Computed values

DFT-r2SCAN run on U4O4Te3 (I4/mmm) finished: volume = 21 A^3/atom
PBE force theorem, Monte Carlo run on full-Heusler Co2FeGe, transition: Curie finished: TC (magnetic force theorem) = 875 K [observed: Curie temperature 1000 K]
DFT-r2SCAN run on Er3Ni2Ga2Si2 (#38) finished: mass density = 8.63 g cm⁻³, energy relative to competing phases = 74 meV per atom, electronic DOS g(EF) = 0.30 per eV per atom
DFT-r2SCAN run on InGaO3 II finished: G-modulus = 83 GPa, E = 218 GPa
DFT-HSE06 run on As2O3 (#43) finished: calculated smallest direct gap = 5.04 eV [observed: As2O3 (monoclinic, P21/c): band gap 4.0 eV]
DFT-r2SCAN run on WMoNi2P4 (#59) finished: mass density = 8.07 g cm⁻³, energy relative to competing phases = -2 meV per atom, cohesive energy of the solid = 5.12 eV atom⁻¹, electronic DOS g(EF) = 0.25 per eV per atom
DFT-r2SCAN run on Co2Cu (R-3m) (remark: the magnetic order is undecided) finished: total magnetic moment per atom = 1.2 μB/atom
r2SCAN+U run on Fe3VO6 (R32) finished: calculated VBM–CBM gap = 1.0 eV
DFT-r2SCAN run on KGaO2 (#122) finished: reaction energy for loss of solid K2O = 2.43 eV per formula unit
r2SCAN+rVV10 run on La2Mn2O3Se2 (#139) finished: volume = 18 A^3/atom
DFT-HSE06 run on Cs2Na2HfTe4 (#21) finished: calculated smallest direct gap = 2.91 eV, mass density = 4.07 g cm⁻³
r2SCAN+U run on Mn2InO4 (R3m) finished: mass density = 5.61 g cm⁻³, energy relative to competing phases = 26 meV per atom
DFT-r2SCAN run on Sr2Ir3Pt3B4 (#191) finished: K0 = 209 GPa
r2SCANh run on ScVCl2F4 (P1) finished: E_form = -3.2 eV atom⁻¹
DFT-r2SCAN run on YRh3C (#221) finished: total magnetic moment per atom = 0.0 μB/atom
DFT-r2SCAN run on Eu2Y2ON3 (#123) finished: volume = 15 A^3/atom
r2SCAN+U run on ZnMn2O4 (I41/amd) finished: E_form = -2.0 eV atom⁻¹ [observed: formation enthalpy -1337 kJ/mol (hetaerolite, 298.15 K)]
r2SCAN+rVV10 run on Nb2O5 (#12) finished: energy relative to competing phases = 45 meV per atom
DFT-r2SCAN run on Li2CdSn (#216) finished: E_form = -0.4 eV atom⁻¹
r2SCAN+U run on KTlVO4 (P-3m1), no spin finished: volume = 16 A^3/atom
DFT-PBEsol run on Li2Zn3O4 (#115) finished: calculated smallest direct gap = 1.17 eV
r2SCAN+rVV10 run on CoPt3Se8 (P-3m1) finished: mass density = 8.88 g cm⁻³, energy relative to competing phases = 5 meV per atom, cohesive energy of the solid = 4.17 eV atom⁻¹, electronic DOS g(EF) = 0.24 per eV per atom
DFT-r2SCAN run on La3Re2O10 (#12) finished: E_form = -2.9 eV atom⁻¹
DFT-r2SCAN run on HgZnO2 (#119) finished: calculated VBM–CBM gap = 1.2 eV
DFT-HSE06 run on Ba2H2O (P-3m1) finished: calculated smallest direct gap = 3.79 eV
DFT-PBE run on EuPt2In (#36) finished: largest local moment = 6.61 Bohr magnetons, μ0M = 0.00 T, absolute value of the spin polarization at EF = 0.0 %, min(E_non-FM) − EFM = -2 meV per magnetic atom
DFT-PBE run on Fe2B2O5 (#2) finished: largest local moment = 3.36 Bohr magnetons, μ0M = 0.00 T, min(E_non-FM) − EFM = -11 meV per magnetic atom
DFT-r2SCAN run on CsLiCd3O4 (#11) finished: ε∞ (r2SCAN) = 4.69
the free ion's multiplets run on NpCoP (#187) finished: 300 K effective moment of the f-block ion in the free-ion limit = 2.9 Bohr magnetons
DFT-HSE06 run on Cs4PdPb4 (#86) finished: calculated VBM–CBM gap = 0.8 eV
DFT-PBE run on Cs2KSb (#63) finished: volume = 56 A^3/atom
PBEsol+U+V run on RbCoO2 (Pna21), element: Co finished: average linear-response Hubbard U = 7.17 eV, metal–ligand Hubbard ⟨V⟩ (LR) = 1.65 eV, fraction of d character at the top of the valence band in PBEsol+U+V = 17 %